Simulation summary

1. amorphous InGaZnO4, O atom (bonded to 1 In, 1 Ga and 1 Zn; 3.02 Å from the defect) at an O vacancy holding one H (charge +1; as H on metal; the missing O was bonded to 2 In and 2 Zn; nearest metals In at 2.0 Å, Zn at 2.2 Å, Zn at 2.2 Å, In at 2.6 Å and Zn at 3.2 Å): LAK on r2SCAN geometries (remark: such values missed their lab check; a learned potential made the glass) electric quadrupole coupling constant C_Q of the O-17 nucleus 3.06 MHz